Calculated properties

crystal; space group; method; stiffness coefficient c46 [GPa]
C₇H₁₆ClNO₄; P2₁; r²SCAN+rVV10; -0.2